DFT results

When CaPtSi [P213] is calculated with r2SCAN+D3(BJ)+SOC, the E_form is -1.05 eV per atom.